DFT results

| Compound | Symmetry | Functional | Result |
|---|---|---|---|
| tetragonal GeIn2MgN4 | I-42m, No. 121 | r2SCAN meta-GGA | hole effective mass (harmonic mean over directions) 0.338 m0 |
| orthorhombic C4Mo3Ti | Cmmm, No. 65 | MACE-MPA-0 (machine-learned potential) | B0 338 GPa |
| hexagonal CInTa2 | P63/mmc, No. 194 | HLE17 | theoretical band gap 0.00 eV |
| tetragonal ordered InP0.8Sb0.2 | I-4, No. 82 | GFN1-xTB (tight binding) | mean atomic volume 27.8 Å³ per atom |